Crystal; Symmetry; Theory; Formation energy [eV/atom]
KCr2F6; Cmcm; r2SCAN; -2.93
Rb2LiCuO2; I4/mmm; r2SCAN; -1.23